{"formula": "rhombohedral ordered Cd₀.₄Zn₀.₆S", "sg": "R3m, #160", "xc": "GGA-PBE", "length of lattice vector a [Å]": 3.973, "lattice parameter c [Å]": 49.26}
{"formula": "monoclinic BeZn₄SeTe₄", "sg": "Cm, #8", "case": "Ga_{Zn} center (site 4 of 4), 1 in 12", "xc": "GGA-PBEsol", "length of lattice vector a [Å]": 7.257, "lattice constant b [Å]": 4.187, "lattice parameter c [Å]": 17.28, "mean distance between the dopant and its 4 nearest neighbours [Å]": 2.694, "relative change in mean atomic volume [%]": 1.312}
{"formula": "monoclinic ordered LaCl₁.₅Br₁.₅", "sg": "Pm, #6", "case": "Se_{Cl} center (next to 4 Br, 4 Cl and 3 La), 8.33% Se", "xc": "GGA-PBEsol", "length of lattice vector a [Å]": 7.499, "lattice constant b [Å]": 4.389, "lattice parameter c [Å]": 7.775, "mean distance between the dopant and its 11 nearest neighbours [Å]": 3.335, "relative change in mean atomic volume [%]": 0.891}
{"formula": "triclinic CuCo₂BiO₄", "sg": "P1̄, #2", "case": "Mn_{Cu} center, 1 in 4", "xc": "GGA-PBEsol", "length of lattice vector a [Å]": 2.941, "lattice constant b [Å]": 4.847, "lattice parameter c [Å]": 6.508, "mean distance between the dopant and its 2 nearest neighbours [Å]": 2.010, "relative change in mean atomic volume [%]": -0.140}
{"formula": "monoclinic WSSe", "sg": "Cm, #8", "xc": "PBE+D3(BJ)", "length of lattice vector a [Å]": 12.68, "lattice constant b [Å]": 3.220, "lattice parameter c [Å]": 5.572, "mass density [g/cm3]": 8.722, "mean NN distance [Å]": 2.447, "angle β between the conventional lattice vectors a and c [°]": 99.17}
{"formula": "rutile TiO₂", "sg": "P4₂/mnm, #136", "case": "Ta_{Ti} center, 1 in 8", "xc": "DFT-LDA", "length of lattice vector a [Å]": 4.581, "lattice parameter c [Å]": 2.932, "mean distance between the dopant and its 6 nearest neighbours [Å]": 1.966, "relative change in mean atomic volume [%]": 1.971}
{"formula": "trigonal TiPtS₂Se₂", "sg": "P3̄m1, #164", "case": "Sc_{Ti} center, 1 in 4", "xc": "rev-vdW-DF2", "length of lattice vector a [Å]": 3.626, "lattice parameter c [Å]": 10.72, "mean distance between the dopant and its 6 nearest neighbours [Å]": 2.570, "relative change in mean atomic volume [%]": 0.165}
{"formula": "rhombohedral MgZn₂O₃", "sg": "R3, #146", "xc": "GGA-PBEsol", "length of lattice vector a [Å]": 5.627, "lattice parameter c [Å]": 15.51}
{"formula": "tetragonal InGaAl₂N₄", "sg": "P4̄2m, #111", "xc": "r2SCAN meta-GGA", "length of lattice vector a [Å]": 4.558, "lattice parameter c [Å]": 4.556}
{"formula": "monoclinic Mo₄SSe₄Te₃", "sg": "Pm, #6", "xc": "rev-vdW-DF2", "length of lattice vector a [Å]": 5.826, "lattice constant b [Å]": 3.371, "lattice parameter c [Å]": 13.45, "mass density [g/cm3]": 7.007, "mean NN distance [Å]": 2.557, "angle β between the conventional lattice vectors a and c [°]": 90.06}
{"formula": "Al2AsN", "sg": "Cm", "case": "Ga substituting for Al (site 3 of 4), 1 in 16", "xc": "r2SCAN meta-GGA", "length of lattice vector a [Å]": 12.91, "lattice constant b [Å]": 3.557, "lattice parameter c [Å]": 6.123, "⟨dNN⟩ at the dopant site [Å]": 1.992, "relative change in mean atomic volume [%]": 0.097}
{"formula": "orthorhombic CaF₂", "sg": "Pmc2₁, #26", "experimental value": "CaF2 (Fm-3m): density 3.18 g/cm³ (natural)", "xc": "r2SCAN meta-GGA", "length of lattice vector a [Å]": 3.475, "lattice constant b [Å]": 4.138, "lattice parameter c [Å]": 5.914, "mass density [g/cm3]": 3.049, "mean NN distance [Å]": 2.266, "shortest interatomic distance d_min [Å]": 2.206}
{"formula": "tetragonal LiAgO", "sg": "P4̄2m, #111", "case": "Zn_{Li} center, 1 in 8", "xc": "GGA-PBE", "length of lattice vector a [Å]": 4.542, "lattice parameter c [Å]": 8.599, "mean distance between the dopant and its 2 nearest neighbours [Å]": 1.820, "relative change in mean atomic volume [%]": -1.490}
{"formula": "rhombohedral ordered In₁.₅Al₀.₅O₃", "sg": "R3, #146", "case": "Si_{Al} center, 1 in 4", "xc": "GGA-PBE", "length of lattice vector a [Å]": 5.400, "lattice parameter c [Å]": 14.26, "mean distance between the dopant and its 6 nearest neighbours [Å]": 1.858, "relative change in mean atomic volume [%]": 0.303}
{"formula": "hexagonal Ba₅Al₅Pb", "sg": "P6̄m2, #187", "case": "In_{Al} center (3-fold site), 1 in 15", "xc": "r2SCAN meta-GGA", "remark": "doubtful: the k-mesh, or the interpolation on it, may be too coarse", "length of lattice vector a [Å]": 6.122, "lattice parameter c [Å]": 11.20}
{"formula": "TiMoSi₂", "case": "(100)-oriented film, about 8 Å thick (on the ordered crystal's own axes)", "xc": "GGA-PBE", "length of lattice vector a [Å]": 4.854, "lattice constant b [Å]": 6.064, "mean NN distance [Å]": 2.449, "vertical height h between the lowest and highest atoms [Å]": 6.016}